[ωB97X-D3(BJ)] gaseous Te(SH), name: (sulfanyl)tellurium: Hirshfeld charge on the Te atom = 0.01 e, Hirshfeld charge on the sulfanyl ligand = -0.01 e, Hirshfeld spin population on the Te atom = 0.82, Hirshfeld spin population on the sulfanyl ligand = 0.18
[ωB97X-D3(BJ)] gaseous TeCl(OMe)⁻, doublet, anion of: chloro(methoxo)tellurium: Hirshfeld charge on the Te atom = -0.05 e, Hirshfeld charge on the Cl atom = -0.57 e, Hirshfeld charge on the methoxo ligand = -0.38 e, Hirshfeld spin population on the Te atom = 0.82, Hirshfeld spin population on the Cl atom = 0.05, Hirshfeld spin population on the methoxo ligand = 0.13
[ωB97X-D3(BJ)] gaseous TeI2, name: tellurium diiodide: Hirshfeld charge on the Te atom = 0.11 e, Hirshfeld charge on each I atom = -0.06 e
[ωB97X-D3(BJ)] gaseous Te(tBu)2⁺, doublet, cation of: bis(tert-butyl)tellurium: Hirshfeld charge on the Te atom = 0.56 e, Hirshfeld charge on each tert-butyl ligand = 0.22 e, Hirshfeld spin population on the Te atom = 0.89, Hirshfeld spin population on each tert-butyl ligand = 0.06
[ωB97X-D3(BJ)] gaseous TeF3, name: tellurium trifluoride: Hirshfeld charge on the Te atom = 0.72 e, least positive Hirshfeld charge on one F atom = -0.27 e, most positive Hirshfeld charge on one F atom = -0.18 e, Hirshfeld spin population on the Te atom = 0.80, lowest Hirshfeld spin population on one F atom = 0.06, highest Hirshfeld spin population on one F atom = 0.07
[ωB97X-D3(BJ)] gaseous TeOF2, name: difluorooxotellurium: Hirshfeld charge on the Te atom = 0.81 e, Hirshfeld charge on the O atom = -0.40 e, Hirshfeld charge on each F atom = -0.21 e
[ωB97X-D3(BJ)] gaseous TeO3⁻, doublet, anion of: tellurium trioxide: Hirshfeld charge on the Te atom = 0.51 e, Hirshfeld charge on each O atom = -0.50 e, Hirshfeld spin population on the Te atom = 0.28, Hirshfeld spin population on each O atom = 0.24
[ωB97X-D3(BJ)] gaseous TeH(CF3)⁺, doublet, cation of: hydrido(trifluoromethyl)tellurium: Hirshfeld charge on the Te atom = 0.75 e, Hirshfeld charge on the H atom = 0.09 e, Hirshfeld charge on the trifluoromethyl ligand = 0.16 e, Hirshfeld spin population on the Te atom = 0.96, Hirshfeld spin population on the H atom = 0.01, Hirshfeld spin population on the trifluoromethyl ligand = 0.03